Computed values

Within r2SCAN meta-GGA, cubic InAl₃As₄ [P4̄3m] (uniaxially strained by +1.6% along [001], zero transverse strain) is found to have a strain energy per atom of 2.041 meV per atom and a uniaxial stress σ (positive in tension) of 1.702 GPa.
Bi2Sn3As6 [R3m] was studied in DFT (PBEsol), where its density of electronic states g(E) within roughly 0.4 eV on either side of the Fermi level equals 0.281 states/eV per atom, its Hill-averaged shear modulus GH equals 31.67 GPa, its Young's modulus (Voigt–Reuss–Hill average) equals 80.08 GPa, its C11 equals 105.5 GPa, its C12 equals 23.99 GPa and its C13 equals 44.62 GPa.
orthorhombic BeHg₄STe₄ [Imm2] was studied in r2SCAN meta-GGA (remark: without LO-TO splitting), where its highest optical phonon frequency at Γ equals 411 cm-1.
orthorhombic SrPb₃S₄ [Cmmm] was studied in DFT (PBEsol), where its Hill-averaged shear modulus GH equals 31.36 GPa, its Young's modulus (Voigt–Reuss–Hill average) equals 79.81 GPa, its Hill-averaged Poisson ratio equals 0.272, its longitudinal wave velocity of the polycrystalline aggregate equals 3.873 km/s and its isotropic aggregate VS equals 2.167 km/s.